Computed values

Formula, Case, Method, Remark, Energy of the doublet relative to the sextet [kJ/mol], Energy of the quartet relative to the sextet [kJ/mol]
gaseous Fe(guan)3, "guan: N,N'-diisopropyl-2-dimethylamidoguanidinato", ωB97M(2)//PBE0-D3(BJ), a ground state's spin is unsure, -23.7, 32.0
gaseous Fe(tfac)3, tfac: trifluoroacetylacetonato, r²SCAN-D4//PBE0-D3(BJ), a ground state's spin is unsure, 12.5, 55.6